Simulation summary

Within r2SCAN+rVV10, I-42d CuAlSe2(103) on I-42d CuInSe2(103) (remark: not checked against measurements) is found to have a barrier height for holes going from CuAlSe2 to CuInSe2 of -0.18 eV and a barrier height for electrons going from CuInSe2 to CuAlSe2 of 1.33 eV.

Within r2SCAN with hybrid band edges, amorphous La0.9Sr0.1O1.45/GaN (remark: a learned potential made the glass; this method failed a lab check: barrier for electrons) is found to have a conduction band offset (La0.9Sr0.1O1.45 relative to GaN) of 1.575 eV.

a Fd-3m La2Hf2O7(110)/P-3m1 BaMg2P2(0001) stack was studied in r2SCAN+rVV10 with HSE06 band edges, where its barrier height for holes going from La2Hf2O7 to BaMg2P2 equals -3.09 eV and its barrier height for electrons going from BaMg2P2 to La2Hf2O7 equals 1.06 eV.

P63/mcm Ta5N6(10-10) on a Pnma Sr3SiO(010) substrate was studied in r2SCAN+rVV10 with HSE06 band edges (remark: this method failed a lab check: a barrier's change between two metals on one substrate), where its electron barrier height equals 0.73 eV and its hole barrier height equals -0.05 eV.

Fm-3m ZrN(100) on F-43m CdTe(100) was studied in r2SCAN+rVV10 (remark: this method failed a lab check: work of separation), where its interfacial work of separation equals 1.04 J/m^2.

ZnGeAs2 [I-42d] was studied in dielectric-dependent hybrid r2SCAN, where its computed band gap Eg with spin–orbit coupling (SOC) equals 1.00 eV. Experiment gives it a band gap of 1.15 eV.

Within HSE06, B in place of Ge or Si at the interface of CoSi2(001) on Si0.5Ge0.5(001) (1.62×10¹⁴ per cm²) (remark: another sort of site lies lower; the Fermi level reaches a band edge; an idealized interface; the same calculation in r2SCAN failed its lab check) is found to have an n-type SBH of 0.94 eV and a hole barrier height of -0.01 eV.

I4/mcm Ta2B(001) on a Fm-3m CrN(100) substrate was studied in r2SCAN+rVV10 with HSE06 band edges (remark: this method failed a lab check: a barrier's change between two metals on one substrate), where its electron barrier height equals 0.38 eV and its hole barrier height equals 1.24 eV.

Pm-3m PrHg(100) on a Pnma GeS(001) substrate was studied in r2SCAN+rVV10 with HSE06 band edges (remark: this method failed a lab check: a barrier's change between two metals on one substrate; 4f levels left out), where its electron barrier height equals 0.82 eV and its hole barrier height equals 0.87 eV.

Within r2SCAN, bismuth replacing silicon at the interface between WSi2(110) and Si(111) (0.49 x 10^14 cm^-2) (remark: the contact is strongly strained; an idealized interface; this method failed its lab check) is found to have an energy change on moving the impurity from bulk silicon to the interface of -0.73 eV and an E_seg (relative to bulk WSi2) of -4.21 eV.

Within HSE06 with spin–orbit coupling, the InAs/InP1−xSbx (x = 0.3125) interface, strained to InAs (001) is found to have a barrier height for holes going from InAs to InP0.6875Sb0.3125 of -0.122 eV and a computed bandgap of InAs of 0.300 eV.

Within r2SCAN with HSE06 band edges, PtSb in contact with ZnO(10-10) (remark: this method failed its lab check) is found to have an electron barrier height of 0.15 eV and a hole barrier height of 2.35 eV.

1L arsenene on a Sb(01-12) electrode was studied in r2SCAN+rVV10, where its ideal work of separation (unrelaxed) equals 0.357 J/m^2, its contact work function equals 4.207 eV and its vacuum-level shift ΔE_vac upon sheet adsorption equals 0.086 eV.

F-43m BeSe(100) grown on P3121 Te(10-10) was studied in r2SCAN+rVV10, where its interfacial work of separation equals 0.34 J/m^2, its shortest nearest-neighbour distance across the interface equals 2.51 angstrom and its interface dipole (ID) equals 0.99 eV.

Pbcn MgNb2O6(110) grown on I41/a CaZnF4(001) was studied in r2SCAN+rVV10, where its interfacial work of separation equals 1.15 J/m^2, its shortest nearest-neighbour distance across the interface equals 1.93 angstrom and its interface dipole (ID) equals -0.23 eV.

Pnnm PtGe2(101) on I-42d ZnSnSb2(100) was studied in r2SCAN+rVV10 with HSE06 band edges (remark: this method failed a lab check: a barrier's change between two metals on one substrate), where its electron barrier height equals 0.23 eV and its hole barrier height equals 0.13 eV.

germanium replacing silicon at the interface between NiSi(100) and Si(111) (1.3 x 10^14 cm^-2) was studied in HSE06 (remark: the contact is strongly strained; an idealized interface; the same calculation in r2SCAN failed its lab check), where its energy change on moving the impurity from bulk silicon to the interface equals -0.01 eV, its E_seg (relative to bulk NiSi) equals -0.37 eV and its partition energy in NiSi relative to Si equals 0.36 eV.

Mo3Ga in contact with Si(110) was studied in r2SCAN with HSE06 band edges (remark: this method failed its lab check), where its electron barrier height equals 0.42 eV and its hole barrier height equals 0.70 eV.

Within r2SCAN+rVV10 with HSE06 band edges, 1L arsenene on an Os(0001) electrode (remark: this method failed a lab check: a barrier's change between two contacts, against spectra) is found to have an electron barrier height of 0.879 eV and a hole barrier height of 1.225 eV.

Zr6FeAl2 in contact with BeTe(110) was studied in r2SCAN, where its interface energy equals 0.22 J/m^2.

P-6m2 TaN(10-10) grown on P63mc InN(11-20) was studied in r2SCAN+rVV10, where its shortest nearest-neighbour distance across the interface equals 1.90 angstrom and its interface dipole (ID) equals 0.93 eV.

amorphous Be0.7Nb0.3O1.45 on Si was studied in r2SCAN (remark: a learned potential made the glass; this method failed its lab check), where its insulator mass density ρ equals 3.226 g/cm³ and its insulator ε∞ equals 3.218.

Within HSE06 with spin–orbit coupling, the AlSb/AlxGa1−xSb (x = 0.625) interface, strained to Al0.625Ga0.375Sb (001) is found to have a barrier height for electrons going from AlSb to Al0.625Ga0.375Sb of -0.032 eV, a barrier height for holes going from AlSb to Al0.625Ga0.375Sb of -0.169 eV, a computed bandgap of AlSb of 1.511 eV and a computed bandgap of Al0.625Ga0.375Sb of 1.310 eV.

Within r2SCAN+rVV10 with HSE06 band edges, Fm-3m CaF2(111) on F-43m BP(111)B is found to have a barrier height for holes going from CaF2 to BP of -4.69 eV and a barrier height for electrons going from BP to CaF2 of 2.85 eV.

Within r2SCAN, Nb3Sb on c-BN(001) is found to have an interface energy of 3.78 J/m^2.

R-3m PtCoO2(01-12) grown on Im-3m Nb(110) was studied in r2SCAN+rVV10, where its interfacial work of separation equals 4.09 J/m^2, its shortest nearest-neighbour distance across the interface equals 1.99 angstrom and its work function of PtCoO2 minus that of Nb equals 0.35 eV.

Pm-3m TiIr3(100) grown on Pnma CuSbS2(001) was studied in r2SCAN+rVV10 (remark: this method failed a lab check: work of separation), where its interfacial work of separation equals 2.95 J/m^2.

Fm-3m Ir(111) grown on Fd-3m ZrMo2(111) was studied in r2SCAN+rVV10, where its interfacial work of separation equals 6.08 J/m^2, its shortest nearest-neighbour distance across the interface equals 2.67 angstrom and its work function of Ir minus that of ZrMo2 equals 0.91 eV.

Within r2SCAN, MgGa2 in contact with 4H-SiC(0001) is found to have an interface energy of 1.33 J/m^2.

Within r2SCAN+rVV10, the NbTe2 homobilayer (remark: this method failed a lab check: work of separation) is found to have a work of adhesion of 0.473 J/m^2.

amorphous Ti0.7Ca0.3O1.7 on 4H-SiC was studied in dielectric-dependent PBE0 (remark: a learned potential made the glass), where its computed insulator band gap equals 5.103 eV.

Within r2SCAN+rVV10, Pm-3m Ti3InN(100) on F-43m AgI(100) is found to have a shortest nearest-neighbour distance across the interface of 2.72 angstrom and an interface dipole (ID) of -0.78 eV.